optB88-vdW on rev-vdW-DF2 geometries predicts that an ordered monolayer of the thiol C8H18S (R-SH → RS* + ½ H2, R = octyl) on unfunctionalized NiAl(110) (4.33 molecules per nm², 1 per cell) (remark: not checked against measurements) has a reaction energy per molecule (from the uncoated surface and the gas, negative if favourable) of -2.00 eV.
PBEsol predicts that the band of the antisymmetric Si-O stretch of O bonded to Mg and two Si (mixed with the bend of OH bonded to Si; 2 modes per cell) at the reacting site before the step Mg-O-H* + Hf(NMe2)4 → Mg-O-Hf(NMe2)3* + HNMe2 (earlier: MgCp2 binds at O-H and loses Cp as CpH, then H2O replaces the grafted group's Cp with OH, releasing CpH) on SiO2(101) (α-cristobalite, 4.9 single silanols/nm²) (1.6 nm² cell) (remark: other bonds also changed, which the equation doesn't show) has a mean length of the stretching bonds of 1.665 Å.
r²SCAN on HSE06 geometries predicts that Si on the Al site adjacent to a N vacancy (SiAl–VN) in AlN (charge -3, spin 1/2, about Cs symmetry, nucleus: N with 3 Al at 1.80 to 1.82 Å, 2.66 Å from the atom with the most spin, mean of 2 alike) (remark: the sign means little, as η is near 1) has a quadrupole coupling eQVzz/h of ¹⁴N of 0.23 MHz.
r²SCAN on HSE06 geometries predicts that Mn on the Zr site (MnZr) in baddeleyite (ZrO2) (charge +1, spin 2, about C1 symmetry, nucleus: O with 1 Mn at 1.87 Å and 2 Zr at 2.10 Å, 1.87 Å from the atom with the most spin) has a quadrupole coupling eQVzz/h of ¹⁷O of -3.99 MHz and a net spin on the atom (in its Voronoi cell) of 0.031 electrons.